{"formula": "orthorhombic B1 In2 Ir2", "sg": "Immm", "case": "under an applied pressure of 4.5 GPa", "xc": "r2SCAN", "longest Ir bond length in the first coordination shell [angstrom]": 2.111, "dilatation ΔV/V [%]": -2.570}
{"formula": "alpha-VIr", "sg": "Cmmm", "case": "-2.4% uniaxial strain along [010]", "xc": "r2SCAN", "longest Ir bond length in the first coordination shell [angstrom]": 2.939, "average transverse strain [%]": 0.797}